## tetragonal (P42/nmc) Hf0.5Zr0.5O2 with La on 6.25% of the cation sites and Cl on 3.12% of the anion sites, stress-free, one quasi-random Hf15Zr15La2O62Cl2 cell
PBEsol results
remark: not checked against measurements; the tetragonal cell is distorted, and is tetragonal only on average
shortest edge of the pseudocubic cell: 5.136 Å
middle edge of the pseudocubic cell: 5.177 Å
longest edge of the pseudocubic cell: 5.235 Å